Relaxed structures from a DFT study of interstitial H near the interface of amorphous ZrO2 on amorphous Al2O3

They can include metastable forms and reference structures, such as a clean host or a free molecule. Learned potentials proposed many of the starting structures, and made any amorphous part.

A periodic cell (Al52HO158Zr40, charge +1), relaxed in r2SCAN:
251
Lattice="11 0 0 0 11 0 0 0 23.5601" pbc="T T T"
O 0.714 4.531 0.122
Zr 0.02 6.567 0.2
Zr 1.14 9.49 0.342
Zr 4.603 2.237 0.409
O 2.319 0.175 0.505
O 9.576 3.128 0.496
O 3.841 5.386 0.51
O 6.962 7.147 0.541
Zr 8.093 1.871 0.785
O 9.88 8.155 1.056
Zr 7.913 8.785 1.071
Zr 4.452 10.014 1.05
O 4.363 7.763 1.44
O 8.842 10.929 1.394
O 1.384 7.659 1.469
O 0.82 1.941 1.624
O 7.453 4.912 1.595
O 6.346 9.924 1.72
H 9.75 10.854 1.755
Zr 5.387 5.729 1.917
O 4.319 1.023 1.983
O 5.002 3.616 2.007
O 10.214 5.786 2.124
Zr 0.022 3.816 2.176
O 0.494 9.997 2.255
O 6.971 1.556 2.516
O 3.135 9.812 2.615
Zr 2.034 0.619 2.746
Zr 10.658 8.086 3.002
O 1.648 4.316 3.068
O 8.44 8.973 3.104
O 6.681 6.693 3.343
Zr 2.963 7.865 3.268
Zr 8.325 5.319 3.408
O 3.949 6.09 3.381
Zr 5.196 2.332 3.585
O 9.519 3.576 3.588
Zr 7.382 10.766 3.554
O 1.221 7.066 3.99
O 9.1 0.73 4.145
O 3.297 1.563 4.101
O 6.95 3.885 4.198
O 9.395 6.969 4.347
O 6.004 9.512 4.442
O 0.977 0.749 4.458
Zr 2.698 4.936 4.648
O 4.427 3.845 4.713
Zr 7.467 7.926 4.865
O 10.89 8.983 4.913
Zr 8.376 2.484 5.018
O 6.538 1.345 5.054
O 3.433 8.384 5.133
Zr 10.403 10.834 5.513
O 1.803 3.364 5.642
O 8.419 9.719 5.603
O 7.537 5.952 5.665
Zr 2.356 1.383 5.98
Zr 5.847 4.72 5.99
Zr 10.953 7.134 5.995
O 1.625 5.882 6.175
Zr 4.773 9.422 6.172
O 4.181 0.402 6.282
O 10.033 1.944 6.276
O 10.207 5.182 6.276
O 4.164 5.879 6.44
O 7.714 3.451 6.694
O 6.515 8.288 6.652
O 1.311 10.838 6.758
O 4.884 3.233 7.201
Zr 0.736 4.111 7.224
O 1.1 8.07 7.424
Zr 5.748 1.392 7.503
Zr 8.509 5.263 7.529
O 9.34 7.343 7.622
Zr 7.828 9.671 7.579
O 9.931 10.439 7.561
O 7.782 0.795 7.655
Zr 2.878 6.879 7.697
O 1.581 2.306 7.912
O 5.834 10.321 7.94
O 6.438 5.292 7.962
O 3.753 8.727 7.967
Zr 9.553 1.607 8.262
O 10.005 3.736 8.416
Zr 0.755 9.858 8.448
O 1.534 5.442 8.556
O 4.008 0.996 8.878
Zr 5.109 4.221 9.041
O 6.19 2.417 9.251
O 4.106 6.058 9.428
O 0.003 0.727 9.519
O 8.408 9.305 9.502
O 8.604 5.591 9.562
Zr 4.319 10.037 9.556
Zr 2.253 1.777 9.791
O 3.223 3.642 9.767
O 2.202 10.43 9.814
Zr 9.472 7.454 9.904
O 0.073 8.71 10.04
O 8.94 2.177 10.126
O 5.796 8.5 10.167
O 2.299 7.408 10.283
Zr 2.124 5.334 10.506
O 0.828 3.703 10.639
Zr 9.603 4.063 10.63
O 5.835 10.961 10.69
Zr 5.634 1.897 11.146
O 5.596 4.057 11.084
O 10.659 6.068 11.092
Zr 4.495 7.271 11.093
Zr 7.296 9.627 11.198
Zr 10.188 0.85 11.471
O 3.709 1.601 11.451
O 3.684 9.122 11.462
O 8.464 7.851 11.595
Zr 1.568 8.951 11.579
O 1.294 1.433 11.761
O 8.214 0.358 11.946
O 8.25 4.469 12.15
O 3.259 5.916 12.206
O 6.183 6.569 12.219
O 10.181 2.733 12.276
Al 6.526 4.835 12.3
O 10.95 10.104 12.301
Al 0.891 3.171 12.371
Al 2.745 1.22 12.919
Al 10.784 6.286 12.87
O 6.48 2.128 12.966
O 1.147 7.462 13.02
Al 7.57 7.356 13.123
O 0.701 4.79 13.204
O 6.984 9.109 13.172
O 2.119 10.469 13.412
Al 8.12 1.347 13.536
O 2.233 2.902 13.544
O 9.118 6.325 13.693
O 4.263 0.639 13.814
Al 2.759 6.591 13.811
O 9.823 0.746 13.864
O 6.624 4.623 14.062
O 3.568 8.188 14.137
Al 0.324 10.677 14.067
Al 8.413 4.564 14.157
Al 5.628 1.529 14.422
Al 3.594 10.016 14.434
O 8.655 2.832 14.47
O 7.034 0.467 14.735
O 4.386 5.857 14.664
Al 1.533 4.09 14.839
Al 6.861 9.693 14.847
O 6.781 7.326 14.908
O 0.862 1.203 15.073
Al 10.232 2.13 15.095
Al 4.917 7.529 15.181
Al 5.4 4.606 15.318
O 1.948 5.836 15.256
O 5.188 9.496 15.448
O 10.819 9.649 15.411
O 10.837 3.844 15.493
O 5.224 2.8 15.595
O 8.23 9.18 15.841
O 8.426 5.215 15.974
O 3.08 10.813 15.957
Al 8.207 7.31 16.082
Al 2.183 1.342 16.226
O 2.389 3.196 16.17
O 9.978 7.084 16.39
O 9.654 1.232 16.51
Al 9.322 10.429 16.549
Al 10.242 5.194 16.617
Al 0.048 8.46 16.698
O 4.301 7.348 16.842
Al 2.26 6.263 16.993
O 5.841 4.892 17.068
Al 4.333 10.303 17.191
Al 5.501 2.396 17.366
O 1.62 7.929 17.351
O 5.308 0.716 17.533
Al 7.63 4.679 17.519
O 7.242 2.859 17.574
O 0.704 5.526 17.562
O 7.352 7.145 17.668
O 8.018 0.001 17.798
Al 8.525 1.676 17.756
O 10.333 9.695 17.832
O 2.44 1.55 17.939
Al 2.496 3.393 17.962
Al 5.604 7.609 17.982
O 9.557 4.377 18.113
O 3.163 5.179 18.084
O 5.514 9.326 18.198
O 2.955 10.08 18.402
O 4.366 3.156 18.587
Al 4.869 4.972 18.623
Al 2.111 8.668 18.887
Al 6.848 10.273 18.851
O 1.126 3.563 19.141
Al 0.117 5.077 19.237
O 9.146 2.042 19.34
O 7.599 5.13 19.274
O 5.291 6.576 19.344
Al 2.634 0.519 19.445
Al 8.018 6.982 19.436
Al 10.649 10.374 19.441
O 0.807 0.636 19.744
O 9.747 6.863 19.66
O 7.662 8.881 19.652
Al 8.787 3.829 19.772
O 0.664 8.994 19.866
O 3.022 7.924 20.181
O 6.671 0.433 20.265
O 1.092 6.232 20.255
Al 0.927 2.314 20.376
O 5.303 4.422 20.433
O 2.684 2.011 20.485
Al 3.916 3.222 20.579
Al 10.992 7.569 20.638
O 9.415 10.767 20.622
Al 8.241 1.259 20.719
O 10.216 4.25 20.741
O 3.703 10.656 20.76
O 7.802 3.012 21.04
Al 2.677 6.325 21.032
Al 5.757 6.073 21.113
O 7.268 7 21.147
Al 5.243 0.301 21.426
O 2.952 4.551 21.371
Al 7.224 8.736 21.35
Al 3.947 8.919 21.35
O 5.011 2.226 21.595
O 5.638 9.388 21.66
Al 6.334 3.46 21.793
O 4.376 6.954 21.897
O 0.394 2.419 22.093
O 0.07 8.101 22.349
Al 9.459 10.603 22.378
O 8.381 0.987 22.521
Al 10.325 3.884 22.538
O 6.414 5.062 22.523
O 8.306 9.282 22.64
O 2.021 6.426 22.763
O 9.395 5.525 22.947
Al 2.49 4.573 23.139
O 3.158 8.911 23.056
O 0.024 10.952 23.066
O 5.073 0.349 23.212
O 2.733 2.797 23.45
Al 1.245 1.547 23.454
O 6.544 2.731 23.48
Al 7.727 5.652 23.525
Al 3.537 7.112 23.525

A periodic cell (Al52HO158Zr40, charge +1), relaxed in r2SCAN:
251
Lattice="11 0 0 0 11 0 0 0 23.5601" pbc="T T T"
O 0.683 4.507 0.132
Zr 0.005 6.561 0.141
Al 3.28 7.13 0.072
Zr 4.596 2.239 0.397
Zr 1.095 9.466 0.384
O 9.579 3.093 0.504
O 7.062 7.254 0.525
O 2.297 0.153 0.572
O 3.711 5.404 0.553
Zr 8.094 1.787 0.776
O 10.073 8.277 1.044
Zr 4.463 9.974 1.029
Zr 8.034 8.915 1.055
O 1.624 7.556 1.294
O 4.368 7.763 1.416
O 8.616 10.94 1.412
O 7.419 4.982 1.583
O 0.794 1.911 1.673
O 6.304 9.832 1.773
Zr 5.344 5.788 1.861
O 4.328 1.057 1.982
O 4.982 3.653 1.991
Zr 10.994 3.811 2.136
O 10.204 5.853 2.115
O 0.72 9.83 2.392
O 6.957 1.599 2.549
O 3.308 9.85 2.696
Zr 2.101 0.595 2.757
Zr 10.649 8.023 3.04
H 9.778 0.767 3.106
O 1.609 4.295 3.072
O 8.486 8.928 3.113
Zr 2.98 7.908 3.265
Zr 8.284 5.327 3.382
O 3.945 6.122 3.376
O 6.651 6.695 3.378
O 9.475 3.562 3.544
Zr 7.347 10.741 3.451
Zr 5.195 2.387 3.554
O 9.271 0.684 3.93
O 1.252 7.04 3.929
O 3.317 1.586 4.113
O 6.922 3.898 4.2
O 9.392 6.938 4.381
O 6.018 9.498 4.429
O 1.001 0.743 4.473
Zr 2.664 4.967 4.603
O 4.409 3.888 4.705
Zr 7.479 7.935 4.85
O 6.634 1.294 5.031
Zr 8.326 2.501 5.005
O 10.879 8.927 4.964
O 3.429 8.386 5.166
O 8.424 9.858 5.573
Zr 10.481 10.787 5.566
O 1.825 3.381 5.662
O 7.528 5.963 5.684
Zr 2.374 1.399 5.977
Zr 5.821 4.758 5.99
Zr 10.929 7.118 6.054
O 9.929 1.831 6.222
O 1.635 5.904 6.176
Zr 4.789 9.438 6.159
O 4.198 0.418 6.275
O 10.226 5.145 6.276
O 4.186 5.917 6.471
O 6.558 8.322 6.644
O 7.725 3.458 6.66
O 1.316 10.837 6.767
O 4.897 3.241 7.196
Zr 0.774 4.134 7.245
O 1.108 8.082 7.45
Zr 5.742 1.4 7.55
Zr 8.514 5.255 7.516
O 9.383 7.316 7.6
Zr 7.836 9.721 7.565
O 9.95 10.42 7.591
Zr 2.891 6.91 7.697
O 7.779 0.814 7.753
O 1.543 2.292 7.913
O 5.832 10.328 7.937
O 6.452 5.283 7.973
O 3.76 8.753 7.974
Zr 9.582 1.605 8.271
O 10.017 3.713 8.395
Zr 0.778 9.852 8.484
O 1.536 5.48 8.566
O 4.008 1.009 8.876
Zr 5.104 4.239 9.047
O 6.185 2.444 9.271
O 4.106 6.076 9.443
O 0.013 0.723 9.538
O 8.627 5.591 9.547
O 8.395 9.274 9.482
Zr 4.325 10.046 9.567
O 3.212 3.653 9.747
Zr 2.244 1.789 9.801
O 2.215 10.447 9.833
Zr 9.478 7.453 9.912
O 8.953 2.177 10.128
O 0.073 8.716 10.057
O 5.791 8.513 10.176
O 2.303 7.428 10.309
Zr 2.123 5.352 10.518
O 0.836 3.703 10.636
Zr 9.607 4.061 10.628
O 5.848 10.981 10.679
O 5.575 4.069 11.096
O 10.672 6.067 11.093
Zr 4.493 7.286 11.111
Zr 5.631 1.911 11.164
Zr 7.3 9.631 11.19
Zr 10.186 0.859 11.486
O 3.705 1.61 11.452
O 3.693 9.141 11.478
O 8.477 7.856 11.598
Zr 1.574 8.961 11.61
O 1.295 1.44 11.767
O 8.212 0.363 11.945
O 8.246 4.467 12.13
O 3.262 5.915 12.212
O 6.191 6.581 12.214
O 10.185 2.747 12.279
Al 6.527 4.847 12.295
O 10.947 10.109 12.307
Al 0.896 3.179 12.375
Al 2.746 1.225 12.925
Al 10.79 6.286 12.873
O 6.474 2.13 12.978
O 1.147 7.465 13.031
Al 7.575 7.361 13.128
O 0.715 4.796 13.2
O 6.988 9.114 13.165
O 2.117 10.47 13.403
Al 8.113 1.349 13.54
O 2.234 2.902 13.55
O 9.124 6.316 13.683
O 4.258 0.643 13.823
Al 2.768 6.586 13.82
O 9.824 0.755 13.856
O 6.633 4.643 14.054
O 3.567 8.19 14.132
Al 0.323 10.682 14.071
Al 8.417 4.567 14.154
Al 5.622 1.529 14.442
Al 3.589 10.014 14.43
O 8.651 2.834 14.466
O 7.036 0.466 14.735
O 4.394 5.876 14.663
Al 1.537 4.083 14.847
Al 6.862 9.693 14.843
O 6.787 7.333 14.906
O 0.857 1.201 15.081
Al 10.227 2.131 15.096
Al 4.92 7.544 15.188
Al 5.409 4.628 15.311
O 1.958 5.825 15.257
O 5.188 9.495 15.436
O 10.814 9.641 15.397
O 10.833 3.842 15.48
O 5.214 2.837 15.567
O 8.229 9.179 15.836
O 8.425 5.216 15.97
O 3.051 10.784 15.95
Al 8.202 7.315 16.096
Al 2.184 1.327 16.234
O 2.386 3.185 16.177
O 9.978 7.081 16.385
O 9.633 1.224 16.501
Al 9.319 10.422 16.544
Al 10.238 5.191 16.61
Al 0.054 8.455 16.683
O 4.316 7.366 16.852
Al 2.255 6.247 16.998
O 5.842 4.894 17.068
Al 4.338 10.306 17.173
Al 5.487 2.424 17.336
O 1.623 7.917 17.337
O 5.274 0.75 17.405
O 7.234 2.853 17.536
Al 7.633 4.662 17.506
O 0.708 5.498 17.543
Al 8.498 1.659 17.746
O 7.346 7.157 17.676
O 10.341 9.691 17.814
O 8.016 10.978 17.812
O 2.456 1.538 17.944
Al 2.507 3.382 17.969
Al 5.604 7.63 18.003
O 9.56 4.372 18.106
O 3.176 5.175 18.087
O 5.536 9.356 18.195
O 2.971 10.07 18.395
O 4.382 3.16 18.599
Al 4.887 4.983 18.639
Al 2.127 8.654 18.872
Al 6.894 10.223 18.896
O 1.133 3.54 19.142
Al 0.119 5.047 19.218
O 9.106 2.058 19.324
O 7.585 5.111 19.252
O 5.298 6.591 19.368
Al 10.671 10.369 19.416
Al 2.652 0.499 19.451
Al 7.99 6.944 19.457
O 0.825 0.626 19.745
O 9.721 6.841 19.653
O 7.646 8.826 19.703
Al 8.78 3.833 19.773
O 0.67 8.982 19.836
O 1.102 6.229 20.175
O 3.031 7.91 20.163
O 6.665 0.416 20.263
Al 0.955 2.299 20.389
O 2.708 1.991 20.483
O 5.311 4.434 20.457
Al 3.937 3.208 20.571
Al 10.991 7.549 20.591
O 9.418 10.776 20.562
Al 8.225 1.273 20.702
O 10.217 4.241 20.738
O 3.714 10.625 20.766
Al 2.668 6.303 21.003
O 7.798 3.038 21.056
Al 5.686 6.084 21.179
O 7.25 6.941 21.193
Al 5.244 0.278 21.434
O 2.951 4.521 21.352
Al 7.219 8.681 21.407
Al 3.934 8.873 21.382
O 5.024 2.217 21.594
O 5.635 9.355 21.706
Al 6.333 3.47 21.833
O 4.294 6.953 21.947
O 0.394 2.403 22.096
O 0.036 8.071 22.297
Al 9.494 10.617 22.31
O 8.411 0.989 22.473
Al 10.296 3.85 22.538
O 6.327 5.073 22.608
O 8.374 9.28 22.595
O 1.924 6.355 22.666
O 9.374 5.507 22.943
Al 2.452 4.543 23.115
O 3.083 8.923 23.052
O 0.025 10.953 23.073
O 5.082 0.344 23.22
Al 1.214 1.522 23.486
O 6.535 2.711 23.494
O 2.706 2.771 23.453
Al 7.705 5.717 23.504

A periodic cell (Al52HO158Zr40, charge +1), relaxed in r2SCAN:
251
Lattice="11 0 0 0 11 0 0 0 23.5601" pbc="T T T"
O 0.673 4.511 0.128
Zr 0.02 6.582 0.104
Al 3.284 7.116 0.06
Zr 4.59 2.24 0.421
Zr 1.145 9.446 0.385
O 9.585 3.1 0.531
O 3.704 5.378 0.534
O 7.151 7.282 0.517
O 2.318 0.163 0.599
Zr 8.092 1.791 0.802
O 10.151 8.313 1.044
Zr 4.546 9.946 1.018
Zr 8.089 8.943 1.058
O 1.695 7.534 1.239
O 4.406 7.738 1.385
O 8.711 10.98 1.41
O 0.62 1.766 1.649
O 7.415 4.987 1.61
O 6.373 9.855 1.743
H 10.843 1.188 1.781
Zr 5.329 5.755 1.859
O 4.35 1.044 1.994
O 4.983 3.64 1.995
Zr 10.912 3.951 2.147
O 10.235 5.897 2.108
O 0.83 9.782 2.404
O 6.966 1.593 2.571
O 3.412 9.823 2.707
Zr 2.229 0.505 2.803
O 1.6 4.196 3.025
Zr 10.646 8.028 3.069
O 8.525 8.936 3.112
Zr 2.977 7.88 3.236
O 3.909 6.091 3.345
O 6.598 6.703 3.378
Zr 8.2 5.333 3.463
Zr 7.449 10.786 3.501
Zr 5.218 2.377 3.595
O 9.468 3.624 3.577
O 1.258 6.994 3.875
O 3.36 1.555 4.143
O 9.14 0.743 4.164
O 6.904 3.882 4.23
O 1.047 0.697 4.448
O 9.376 6.934 4.391
O 6.056 9.546 4.446
Zr 2.616 4.956 4.585
O 4.375 3.896 4.689
Zr 7.449 7.95 4.867
Zr 8.38 2.482 5.041
O 10.912 8.931 4.961
O 6.553 1.369 5.101
O 3.432 8.385 5.125
Zr 10.442 10.821 5.518
O 1.792 3.372 5.628
O 8.46 9.703 5.613
O 7.502 5.947 5.668
Zr 2.364 1.396 6.004
Zr 5.775 4.759 5.993
Zr 10.871 7.13 6.092
O 1.578 5.9 6.159
Zr 4.774 9.429 6.152
O 4.178 0.399 6.293
O 10.058 1.942 6.278
O 10.172 5.151 6.289
O 4.134 5.913 6.436
O 7.724 3.429 6.721
O 6.516 8.297 6.654
O 1.314 10.85 6.775
O 4.866 3.239 7.186
Zr 0.73 4.11 7.216
Zr 5.765 1.403 7.473
Zr 8.477 5.224 7.538
O 1.09 8.078 7.457
O 9.357 7.323 7.625
Zr 7.831 9.69 7.576
O 9.941 10.441 7.567
O 7.796 0.799 7.656
Zr 2.857 6.897 7.695
O 1.589 2.317 7.91
O 5.84 10.339 7.93
O 6.41 5.293 7.96
O 3.757 8.738 7.959
Zr 9.565 1.609 8.265
O 10.009 3.728 8.429
O 1.527 5.443 8.547
Zr 0.757 9.866 8.47
O 4.001 1.003 8.873
Zr 5.092 4.212 9.044
O 6.187 2.42 9.236
O 4.097 6.06 9.423
O 0.015 0.736 9.524
O 8.405 9.289 9.492
Zr 4.323 10.044 9.545
O 8.597 5.586 9.562
Zr 2.26 1.778 9.793
O 3.214 3.649 9.773
O 2.208 10.434 9.825
Zr 9.472 7.447 9.919
O 8.94 2.169 10.13
O 0.064 8.717 10.052
O 5.8 8.503 10.157
O 2.293 7.416 10.273
Zr 2.117 5.345 10.503
O 0.825 3.71 10.64
Zr 9.608 4.056 10.63
O 5.842 10.963 10.68
Zr 5.648 1.896 11.14
O 5.598 4.056 11.078
O 10.661 6.07 11.092
Zr 4.499 7.272 11.082
Zr 7.296 9.625 11.194
Zr 10.191 0.852 11.476
O 3.721 1.607 11.451
O 3.691 9.12 11.457
O 8.469 7.853 11.602
Zr 1.574 8.954 11.585
O 1.302 1.439 11.76
O 8.215 0.354 11.944
O 8.252 4.465 12.145
O 3.262 5.923 12.199
O 6.188 6.572 12.209
O 10.185 2.734 12.276
Al 6.531 4.839 12.291
O 10.956 10.108 12.301
Al 0.896 3.175 12.37
Al 2.754 1.225 12.917
Al 10.788 6.286 12.872
O 6.482 2.127 12.963
O 1.15 7.463 13.019
Al 7.568 7.356 13.129
O 0.707 4.792 13.201
O 6.978 9.109 13.168
O 2.123 10.473 13.403
Al 8.12 1.348 13.534
O 2.235 2.901 13.546
O 9.122 6.321 13.687
O 4.265 0.642 13.819
Al 2.77 6.593 13.809
O 9.827 0.75 13.859
O 6.63 4.636 14.053
Al 8.417 4.563 14.148
O 3.568 8.194 14.139
Al 0.331 10.681 14.065
Al 5.629 1.535 14.426
Al 3.592 10.018 14.431
O 8.654 2.832 14.467
O 7.038 0.469 14.732
O 4.395 5.874 14.661
Al 1.537 4.087 14.839
Al 6.862 9.697 14.843
O 6.785 7.328 14.908
O 0.862 1.201 15.083
Al 10.231 2.128 15.095
O 1.962 5.83 15.247
Al 4.92 7.542 15.188
Al 5.408 4.623 15.31
O 5.191 9.498 15.447
O 10.82 9.641 15.393
O 10.837 3.84 15.481
O 5.218 2.827 15.571
O 8.231 9.181 15.834
O 8.428 5.215 15.968
O 3.067 10.798 15.952
Al 8.205 7.315 16.09
Al 2.191 1.335 16.23
O 2.393 3.192 16.171
O 9.981 7.081 16.383
O 9.64 1.225 16.506
Al 9.322 10.424 16.54
Al 10.242 5.192 16.603
Al 0.058 8.454 16.677
O 4.314 7.36 16.853
Al 2.268 6.251 16.988
O 5.844 4.892 17.067
Al 4.35 10.309 17.173
Al 5.496 2.42 17.34
O 1.628 7.919 17.331
O 5.29 0.746 17.449
O 7.241 2.855 17.537
Al 7.636 4.664 17.502
O 0.718 5.498 17.531
Al 8.505 1.663 17.749
O 7.348 7.161 17.674
O 10.341 9.688 17.809
O 8.023 10.981 17.816
O 2.47 1.549 17.942
Al 2.512 3.393 17.96
Al 5.606 7.629 18
O 9.568 4.381 18.109
O 3.184 5.178 18.087
O 5.538 9.352 18.202
O 2.978 10.073 18.39
O 4.391 3.163 18.609
Al 4.896 4.984 18.642
Al 2.138 8.655 18.863
Al 6.891 10.234 18.897
O 1.138 3.543 19.132
Al 0.121 5.047 19.203
O 7.585 5.116 19.248
O 9.106 2.071 19.33
Al 2.661 0.501 19.443
O 5.305 6.59 19.368
Al 10.674 10.371 19.407
Al 7.992 6.956 19.452
O 9.724 6.846 19.641
O 0.831 0.628 19.728
O 7.652 8.84 19.707
Al 8.78 3.845 19.778
O 0.681 8.988 19.825
O 1.111 6.229 20.154
O 3.04 7.909 20.157
O 6.673 0.422 20.278
Al 0.952 2.3 20.369
O 2.705 1.985 20.494
O 5.314 4.439 20.472
Al 3.941 3.203 20.565
Al 0.001 7.55 20.565
O 9.432 10.794 20.56
Al 8.232 1.286 20.711
O 10.222 4.248 20.739
O 3.729 10.625 20.761
Al 2.677 6.293 20.987
O 7.797 3.051 21.067
Al 5.7 6.088 21.183
O 7.258 6.949 21.187
Al 5.251 0.284 21.44
O 2.944 4.5 21.355
Al 7.238 8.689 21.416
Al 3.949 8.87 21.375
O 5.016 2.224 21.608
O 5.646 9.354 21.729
Al 6.331 3.477 21.85
O 4.298 6.944 21.94
O 0.39 2.4 22.08
O 0.043 8.072 22.271
Al 9.521 10.638 22.305
O 8.446 1.016 22.483
Al 10.294 3.85 22.537
O 6.34 5.086 22.626
O 1.924 6.343 22.639
O 8.404 9.303 22.59
O 9.383 5.501 22.953
O 3.102 8.926 23.04
O 0.078 10.947 23.047
Al 2.436 4.531 23.112
O 5.092 0.353 23.225
Al 1.245 1.475 23.404
O 2.652 2.748 23.514
O 6.527 2.708 23.505
Al 7.72 5.717 23.532
